Crystal & Symmetry & Case & Theory & Result \\
\hline
CaCu5-type Co$_{5}$La & - & (11-20) biaxial strain, ε$_{∥}$ = +1.6%, ε$_{⊥}$ = 0 & GGA-PBEsol & mean nearest-neighbour distance 2.507 Å; minimum distance from Co to its nearest neighbors 2.432 Å; maximum distance from Co to its first-shell neighbors 2.505 Å \\
orthorhombic Sn$_{8}$AuPd & C222 & +3.38% shear deformation between [001] and [100] & GGA-PBE & mean nearest-neighbour distance 2.839 Å; minimum distance from Au to its nearest neighbors 2.882 Å; maximum distance from Au to its first-shell neighbors 2.952 Å \\
tetragonal RuTiSr$_{2}$O$_{6}$ & I4/m & lattice fixed to that of Sr$_{2}$ZrRuO$_{6}$ & GGA-PBE & mean nearest-neighbour distance 2.170 Å; average Ti-site bond length (6 nearest neighbors) 2.019 Å \\
cubic Hg$_{2}$GaK & F-43m & lattice fixed to that of KIn$_{2}$Ga & GGA-PBEsol & mean nearest-neighbour distance 3.205 Å; average Hg-site bond length (8 nearest neighbors) 3.205 Å \\
Mo3Al5 & Pmmm & on the lattice of Ti3Al5 & GGA-PBEsol & mean nearest-neighbour distance 2.716 Å; average Mo-site bond length (12 nearest neighbors) 2.818 Å \\
orthorhombic TiW & Imma & lattice fixed to that of WMo & GGA-PBE & mean nearest-neighbour distance 2.689 Å; average Ti-site bond length (8 nearest neighbors) 2.779 Å \\
Ge2SiN4 & Cc & +3% biaxial strain in the (100) plane, other dimensions held & GGA-PBEsol & mean nearest-neighbour distance 1.811 Å; minimum distance from Ge to its nearest neighbors 1.849 Å; maximum distance from Ge to its first-shell neighbors 1.902 Å \\
trigonal Re$_{8}$Ti$_{3}$Zr & P3m1 & +4.5% shear deformation between [11-20] and [1-100] & r2SCAN meta-GGA & mean nearest-neighbour distance 2.661 Å; minimum distance from Ti to its nearest neighbors 2.942 Å; maximum distance from Ti to its first-shell neighbors 3.206 Å \\
cubic InTi$_{3}$C & Pm-3m & lattice fixed to that of Sc$_{3}$InC & GGA-PBEsol & mean nearest-neighbour distance 2.440 Å; average Ti-site bond length (2 nearest neighbors) 2.253 Å \\
rubidium-intercalated graphite (RbC$_{8}$) & - & -2.25% axial strain along [010] at fixed cross-section & r2SCAN meta-GGA & mean nearest-neighbour distance 1.597 Å; minimum distance from Rb to its nearest neighbors 3.148 Å; maximum distance from Rb to its first-shell neighbors 3.186 Å \\
anatase titanium dioxide & - & (001) biaxial strain, ε$_{∥}$ = +2%, ε$_{⊥}$ = 0 & GGA-PBEsol & mean nearest-neighbour distance 1.967 Å; minimum distance from O to its nearest neighbors 1.967 Å; maximum distance from O to its first-shell neighbors 1.984 Å \\
LiGaSTe & Pm & on the lattice of InGaSTe & GGA-PBE & mean nearest-neighbour distance 2.480 Å; average Li-site bond length (4 nearest neighbors) 2.773 Å \\
hexagonal GaLiSSe & P-6m2 & lattice fixed to that of InGaSSe & PBE+D3(BJ) & mean nearest-neighbour distance 2.427 Å; average Li-site bond length (4 nearest neighbors) 2.712 Å \\
Zr2Hf3 & R-3m & on the lattice of Zr2Ti3 & GGA-PBEsol & mean nearest-neighbour distance 2.871 Å; average Hf-site bond length (14 nearest neighbors) 3.082 Å \\
hexagonal SnCuTi & P6$_{3}$mc & +3% shear deformation between [1-100] and [11-20] & GGA-PBEsol & mean nearest-neighbour distance 2.604 Å; minimum distance from Sn to its nearest neighbors 2.514 Å; maximum distance from Sn to its first-shell neighbors 3.216 Å \\
hexagonal ThRb2F6 & P-62m, no. 189 & keeping the K2ThF6 lattice & r2SCAN meta-GGA & mean nearest-neighbour distance 2.399 Å; average Rb-site bond length (9 nearest neighbors) 2.786 Å \\